DFT results

Calculations on an O atom (bonded to 4 Zn at 1.89 to 2.08 Å) in amorphous multicomponent oxide with In, Ga and Zn cations in a mole ratio of 1:1:4 (defect-free, quenched sample 4) with r2SCAN (remark: such values missed their lab check; a learned potential made the glass) yield a quadrupole coupling C_Q of ¹⁷O of 2.08 MHz and a field-gradient asymmetry η of 0.07.
With LAK on r2SCAN geometries, we obtain for an O atom (bonded to 1 In and 3 Zn; 3.89 Å from the defect) at an O vacancy (charge 0; the missing O was bonded to 1 In and 3 Zn; nearest metals Zn at 1.4 Å, Zn at 1.8 Å, In at 2.0 Å, Zn at 2.5 Å and Zn at 3.1 Å) in amorphous In-Zn oxide (In:Zn = 1:3) (remark: such values missed their lab check; a learned potential made the glass; the structure isn't a minimum in HSE06) a quadrupole coupling C_Q of ¹⁷O of 2.56 MHz.
Calculations on an O atom (bonded to 1 In and 2 Ga; 2.95 Å from the defect) at an O vacancy holding one H (charge -1; as H on metal; the missing O was bonded to 1 In and 2 Ga; nearest metals Ga at 1.5 Å, In at 1.6 Å, Ga at 2.3 Å, Ga at 3.3 Å and Zn at 3.6 Å) in amorphous In-Ga-Zn oxide (In:Ga:Zn = 1:4:1) with r2SCAN (remark: such values missed their lab check; a learned potential made the glass; metals trap two of the electrons, and in HSE06 such forms are almost never as stable as charge +1) yield a quadrupole coupling C_Q of ¹⁷O of 6.15 MHz and a field-gradient asymmetry η of 0.44.
Calculations on an O atom (bonded to 1 In and 2 Ga at 1.81 to 2.05 Å) in amorphous InGaZnO4 of low density (4.75 g/cm³) (defect-free, quenched sample 1) with r2SCAN (remark: such values missed their lab check; a learned potential made the glass) yield a quadrupole coupling C_Q of ¹⁷O of 4.39 MHz and a field-gradient asymmetry η of 0.60.
With HSE06 on r2SCAN geometries, we obtain for an O atom (bonded to 3 In and 1 Zn; 2.92 Å from the defect) at interstitial H (charge -1; as a hydroxyl; nearest metals Zn at 2.3 Å, In at 2.5 Å, In at 2.6 Å, In at 2.6 Å and In at 2.8 Å) in amorphous multicomponent oxide with In, Ga and Zn cations in a mole ratio of 4:1:1 (remark: such values missed their lab check; a learned potential made the glass; it may ionize in a larger cell; metals trap two of the electrons, and in HSE06 such forms are almost never as stable as charge +1) a quadrupole coupling C_Q of ¹⁷O of 1.76 MHz.
With LAK on r2SCAN geometries, we obtain for an O atom (bonded to 3 In and 1 Ga; 3.13 Å from the defect) at interstitial H (charge -1; as H on metal; nearest metals In at 1.8 Å, Ga at 2.1 Å, In at 2.3 Å, Ga at 3.3 Å and In at 3.4 Å) in amorphous In-Ga oxide (In:Ga = 1:1) (remark: such values missed their lab check; a learned potential made the glass; usually not the lowest form at this charge) a quadrupole coupling C_Q of ¹⁷O of -2.51 MHz.
With HSE06 on r2SCAN geometries, we obtain for an O atom (bonded to 3 Ga; 2.68 Å from the defect) at an O vacancy holding two H (charge 0; as two H on metals; the missing O was bonded to 4 Ga; nearest metals Ga at 1.8 Å, Ga at 2.1 Å, Ga at 2.2 Å, Ga at 2.3 Å and Ga at 3.2 Å) in non-crystalline Ga2O3 (remark: such values missed their lab check; a learned potential made the glass) a quadrupole coupling C_Q of ¹⁷O of 6.39 MHz.
Calculations on an O atom (bonded to 2 In and 1 Ga at 1.86 to 2.20 Å) in amorphous indium gallium oxide with an atomic In:Ga ratio of 3:1 (defect-free, quenched sample 1) with LAK on r2SCAN geometries (remark: such values missed their lab check; a learned potential made the glass) yield a quadrupole coupling C_Q of ¹⁷O of 4.79 MHz.
With HSE06 on r2SCAN geometries, we obtain for an O atom (bonded to 1 In, 1 Ga and 1 Zn; 3.84 Å from the defect) at interstitial H (charge -1; as H on metal; nearest metals In at 1.8 Å, Zn at 2.2 Å, Zn at 2.9 Å, Zn at 2.9 Å and Ga at 3.1 Å) in amorphous In-Ga-Zn oxide (In:Ga:Zn = 1:3:2) (remark: such values missed their lab check; a learned potential made the glass; usually not the lowest form at this charge; includes a lasting rearrangement of the glass) a quadrupole coupling C_Q of ¹⁷O of 4.41 MHz.
With HSE06 on r2SCAN geometries, we obtain for an O atom (bonded to 3 In and 1 Zn; 3.22 Å from the defect) at an O vacancy (charge 0; the missing O was bonded to 3 In; nearest metals In at 1.7 Å, In at 1.8 Å, In at 2.2 Å, In at 3.2 Å and Ga at 3.6 Å) in amorphous multicomponent oxide with In, Ga and Zn cations in a mole ratio of 3:1:1 (remark: such values missed their lab check; a learned potential made the glass) a quadrupole coupling C_Q of ¹⁷O of 2.26 MHz.
With r2SCAN, we obtain for an O atom (bonded to 4 In; 3.01 Å from the defect) at interstitial H (charge -1; as a hydroxyl; nearest metals In at 2.9 Å, In at 2.9 Å, In at 2.9 Å, In at 3.0 Å and In at 3.0 Å) in non-crystalline In2O3 (remark: such values missed their lab check; a learned potential made the glass; it may ionize in a larger cell; metals trap two of the electrons, and in HSE06 such forms are almost never as stable as charge +1; includes a lasting rearrangement of the glass) a quadrupole coupling C_Q of ¹⁷O of 2.89 MHz and a field-gradient asymmetry η of 0.36.
With HSE06 on r2SCAN geometries, we obtain for an O atom (bonded to 2 In and 2 Zn; 2.84 Å from the defect) at interstitial H (charge -1; as H on metal; nearest metals Zn at 1.7 Å, Zn at 1.7 Å, Zn at 2.9 Å, Ga at 3.0 Å and Zn at 3.3 Å) in amorphous multicomponent oxide with In, Ga and Zn cations in a mole ratio of 1:3:6 (remark: such values missed their lab check; a learned potential made the glass; usually not the lowest form at this charge; includes a lasting rearrangement of the glass) a quadrupole coupling C_Q of ¹⁷O of 2.71 MHz.
With LAK on r2SCAN geometries, we obtain for an O atom (bonded to 1 In, 1 Ga and 1 Zn; 2.04 Å from the defect) at interstitial H (charge +1; as a hydroxyl; nearest metals Zn at 2.4 Å, Zn at 2.4 Å, In at 2.7 Å, In at 3.4 Å and Ga at 3.5 Å) in amorphous In-Ga-Zn oxide (In:Ga:Zn = 2:2:1) (remark: such values missed their lab check; a learned potential made the glass) a quadrupole coupling C_Q of ¹⁷O of 4.56 MHz.
With HSE06 on r2SCAN geometries, we obtain for an O atom (bonded to 1 In and 2 Zn; to 2 In and 1 Zn without the defect; 2.83 Å from the defect) at an O vacancy holding two H (charge 0; as two H on metals; the missing O was bonded to 1 In, 1 Ga and 2 Zn; nearest metals Zn at 2.0 Å, Zn at 2.0 Å, Ga at 2.5 Å, In at 2.8 Å and Zn at 3.1 Å) in amorphous multicomponent oxide with In, Ga and Zn cations in a mole ratio of 2:1:2 (remark: such values missed their lab check; a learned potential made the glass; includes a lasting rearrangement of the glass) a quadrupole coupling C_Q of ¹⁷O of 3.77 MHz.
With HSE06 on r2SCAN geometries, we obtain for an O atom (neighbours Zn at 2.00 Å (which has 4 O), In at 2.08 Å (5 O), Zn at 2.10 Å (4 O), In at 2.13 Å (6 O); 3.52 Å from the defect) at interstitial H (charge -1; as H on metal; nearest metals Zn at 1.7 Å, In at 2.0 Å, In at 2.6 Å, Zn at 3.0 Å and Ga at 3.1 Å) in amorphous multicomponent oxide with In, Ga and Zn cations in a mole ratio of 5:1:6 (remark: such values missed their lab check; a learned potential made the glass; usually not the lowest form at this charge) a quadrupole coupling C_Q of ¹⁷O of 3.45 MHz and a field-gradient asymmetry η of 0.48.
With LAK on r2SCAN geometries, we obtain for an O atom (bonded to 1 In, 1 Ga and 1 Zn; to 2 In, 1 Ga and 1 Zn without the defect; 3.09 Å from the defect) at interstitial H (charge -1; as H on metal; nearest metals Zn at 1.7 Å, In at 1.9 Å, In at 2.6 Å, Zn at 2.7 Å and In at 3.0 Å) in amorphous multicomponent oxide with In, Ga and Zn cations in a mole ratio of 2:1:1 (remark: such values missed their lab check; a learned potential made the glass; usually not the lowest form at this charge) a quadrupole coupling C_Q of ¹⁷O of 3.57 MHz.
Calculations on an O atom (bonded to 2 Ga and 2 Zn; 3.61 Å from the defect) at an O vacancy holding two H (charge +2; as one H on metal and a hydroxyl; the missing O was bonded to 1 In and 3 Zn; nearest metals Zn at 2.0 Å, Zn at 2.0 Å, In at 2.1 Å, Zn at 2.4 Å and Zn at 3.6 Å) in amorphous multicomponent oxide with In, Ga and Zn cations in a mole ratio of 1:1:2 with LAK on r2SCAN geometries (remark: such values missed their lab check; a learned potential made the glass) yield a quadrupole coupling C_Q of ¹⁷O of 1.98 MHz.
With HSE06 on r2SCAN geometries, we obtain for an O atom (bonded to 2 In and 1 Zn; to 3 In and 1 Zn without the defect; 2.45 Å from the defect) at interstitial H (charge -1; as H on metal; nearest metals Zn at 1.7 Å, In at 1.7 Å, Zn at 2.5 Å, In at 3.1 Å and In at 3.3 Å) in amorphous multicomponent oxide with In, Ga and Zn cations in a mole ratio of 5:1:3 (remark: such values missed their lab check; a learned potential made the glass; usually not the lowest form at this charge; the sign means little, as η is near 1) a quadrupole coupling C_Q of ¹⁷O of 3.60 MHz.
Calculations on an O atom (bonded to 2 In and 2 Zn; 2.73 Å from the defect) at interstitial H (charge -1; as H on metal; nearest metals Zn at 1.6 Å, In at 1.9 Å, In at 2.4 Å, In at 3.1 Å and In at 3.2 Å) in amorphous multicomponent oxide with In, Ga and Zn cations in a mole ratio of 4:2:3 with LAK on r2SCAN geometries (remark: such values missed their lab check; a learned potential made the glass; usually not the lowest form at this charge; includes a lasting rearrangement of the glass) yield a quadrupole coupling C_Q of ¹⁷O of 2.78 MHz.
With r2SCAN, we obtain for an O atom (bonded to 3 In and 1 Zn; 3.34 Å from the defect) at an O vacancy holding one H (charge +1; as H on metal; the missing O was bonded to 3 In and 1 Ga; nearest metals In at 2.0 Å, In at 2.2 Å, In at 2.3 Å, Ga at 2.8 Å and Zn at 3.2 Å) in amorphous In-Ga-Zn oxide (In:Ga:Zn = 3:1:2) (remark: such values missed their lab check; a learned potential made the glass) a quadrupole coupling C_Q of ¹⁷O of 4.02 MHz and a field-gradient asymmetry η of 0.20.
Calculations on an O atom (bonded to 4 In at 2.09 to 2.26 Å) in amorphous multicomponent oxide with In, Ga and Zn cations in a mole ratio of 10:1:1 (defect-free, quenched sample 1) with HSE06 on r2SCAN geometries (remark: such values missed their lab check; a learned potential made the glass) yield a quadrupole coupling C_Q of ¹⁷O of -2.19 MHz.
Calculations on an O atom (bonded to 2 Ga and 2 Zn; 2.68 Å from the defect) at interstitial H (charge -1; as H on metal; nearest metals Zn at 1.6 Å, Zn at 1.8 Å, Ga at 2.8 Å, Ga at 2.9 Å and Ga at 3.1 Å) in amorphous gallium zinc oxide with an atomic Ga:Zn ratio of 1:2 with HSE06 on r2SCAN geometries (remark: such values missed their lab check; a learned potential made the glass; usually not the lowest form at this charge) yield a quadrupole coupling C_Q of ¹⁷O of 2.71 MHz.
With LAK on r2SCAN geometries, we obtain for an O atom (bonded to 3 Ga; 1.74 Å from the defect) at an O vacancy (charge 0; the missing O was bonded to 1 In and 2 Ga; nearest metals Ga at 1.4 Å, Ga at 2.0 Å, In at 2.1 Å, Ga at 3.4 Å and Ga at 3.4 Å) in amorphous In-Ga oxide (In:Ga = 1:2) (remark: such values missed their lab check; a learned potential made the glass) a quadrupole coupling C_Q of ¹⁷O of 4.72 MHz.